* O dangling bond (one Si back-bond) near the a-SiO2/1L-MoS2 interface, 0.5 Å into the a-SiO2 from interface 1: r2SCAN+rVV10 (remark: one site in one model; includes a wider rearrangement of the stack; not converged with the cell's size; the same calculation in HSE06 missed its lab check) +1/-1 transition energy above the valence-band top of single-layer MoS2 0.68 eV
* •O=Al2 center near the interface of a-Al2O3 with single-layer MoS2, 2.1 Å into the a-Al2O3 from interface 2: TASK (remark: one site in one model; one charge is only metastable; the same calculation in HSE06 missed its lab check) 0/-1 transition energy above the valence-band top of single-layer MoS2 -0.31 eV
* interstitial H near the interface of h-BN on monolayer MoS2, 3.6 Å into the h-BN from interface 2, bonded to 1 N at charge +1, bonded to 2 B at charge -1: r2SCAN+rVV10 (remark: one site in one model; one charge is only metastable; includes a wider rearrangement of the stack; not converged with the cell's size; the same calculation in HSE06 missed its lab check) +1/0 transition energy above the valence-band top of single-layer MoS2 2.85 eV, +1/-1 transition energy above the valence-band top of single-layer MoS2 2.21 eV
* an O vacancy near the interface of amorphous HfO2 on monolayer MoS2, 5.2 Å into the amorphous HfO2 from interface 1, at a site bonded to 4 Hf: HSE06+D3(BJ) (remark: one site in one model; one charge is only metastable; this method missed its lab check) +1/0 transition energy above the valence-band top of single-layer MoS2 2.58 eV, transition level below conduction band of monolayer MoS2 (+1/0) -0.46 eV, ε(+1/0) − E_VBM, a-HfO2 3.44 eV, EC − Et (+1/0, a-HfO2) 2.11 eV